Calculated properties

Hf3Cu4SiGe (space group P-6) was studied in PET-MAD-S 1.6 (machine-learned potential), where its GH equals 77.92 GPa, its Young's modulus (Voigt–Reuss–Hill average) equals 197.8 GPa, its highest Γ-point phonon frequency of the simulation cell equals 366.6 cm⁻¹, its ΔH_mix relative to Hf₃Cu₄Si₂ (P-62m) and Hf₃Cu₄Ge₂ (P-62m) equals -1.762 meV/atom, its νH equals 0.270 and its polycrystalline P-wave velocity equals 4.769 km/s.

Ba₃CaPt₆Cu₂ (space group R3m, No. 160) was studied in SevenNet-0 (machine-learned potential), where its GH equals 27.99 GPa, its Young's modulus (Voigt–Reuss–Hill average) equals 76.84 GPa, its highest Γ-point phonon frequency of the simulation cell equals 170.8 cm⁻¹, its ΔH_mix relative to Ca₂Pt₃Cu (R-3m) and Ba₂Pt₃Cu (R-3m) equals 17.28 meV/atom, its νH equals 0.372 and its polycrystalline P-wave velocity equals 3.442 km/s.

Al12Co2Ni (space group C2/m) was studied in PET-OMat-S (machine-learned potential), where its GH equals 52.58 GPa, its Young's modulus (Voigt–Reuss–Hill average) equals 133.7 GPa, its highest Γ-point phonon frequency of the simulation cell equals 375.8 cm⁻¹, its νH equals 0.272, its polycrystalline P-wave velocity equals 6.771 km/s and its transverse sound velocity vt of the polycrystalline aggregate equals 3.791 km/s.

Au₅BiS₄ (space group P-1, No. 2) was studied in PET-MAD-S 1.6 (machine-learned potential), where its GH equals 8.65 GPa, its Young's modulus (Voigt–Reuss–Hill average) equals 24.40 GPa, its νH equals 0.410, its polycrystalline P-wave velocity equals 2.483 km/s, its transverse sound velocity vt of the polycrystalline aggregate equals 0.968 km/s and its ΘD (elastic) equals 113.6 K.

Mn₃Fe₉CoNi₂ (space group Cm, No. 8) was studied in MACE-MPA-0 (machine-learned potential), where its GH equals 54.15 GPa, its Young's modulus (Voigt–Reuss–Hill average) equals 136.9 GPa, its highest Γ-point phonon frequency of the simulation cell equals 201.1 cm⁻¹, its ΔH_mix relative to MnFe₃Ni (R3m) and MnFe₃Co (R3m) equals 5.975 meV/atom, its νH equals 0.264 and its polycrystalline P-wave velocity equals 4.484 km/s.

Cd₄ZnSSe₄ (space group R3m, No. 160) was studied in PET-MAD-S 1.6 (machine-learned potential), where its GH equals 17.38 GPa, its Young's modulus (Voigt–Reuss–Hill average) equals 46.93 GPa, its elastic stiffness coefficient c11 equals 78.38 GPa, its elastic stiffness coefficient c12 equals 39.37 GPa, its elastic stiffness coefficient c13 equals 36.04 GPa and its elastic stiffness coefficient c33 equals 91.38 GPa.

In₄AlBP₄As₂ (space group P1, No. 1) was studied in PET-OMat-S (machine-learned potential), where its GH equals 36.33 GPa, its Young's modulus (Voigt–Reuss–Hill average) equals 92.05 GPa, its highest Γ-point phonon frequency of the simulation cell equals 583.2 cm⁻¹, its ΔH_mix relative to In₂BP₂As (Cm) and In₂AlP₂As (Cm) equals 1.006 meV/atom, its νH equals 0.267 and its empirical Vickers hardness estimate equals 5.485 GPa.

CrZrTaC₃ (space group Imm2, No. 44) was studied in MACE-MPA-0 (machine-learned potential), where its GH equals 152.2 GPa, its Young's modulus (Voigt–Reuss–Hill average) equals 382.5 GPa, its νH equals 0.257, its polycrystalline P-wave velocity equals 7.147 km/s, its transverse sound velocity vt of the polycrystalline aggregate equals 4.088 km/s and its ΘD (elastic) equals 609.0 K.